Within r²SCAN, a (110)-oriented orthorhombic NiCoGeSi surface [No. 25] (t_film = 6.7 Å) (remark: doubtful: it includes the strain energy of another functional's geometry) is found to have a surface energy σ of 1.1 J/m^2.

a (100)-oriented monoclinic TaNO surface [No. 12] (t_film = 12.4 Å) was studied in PBEsol, where its surface energy σ equals 1.0 J/m^2.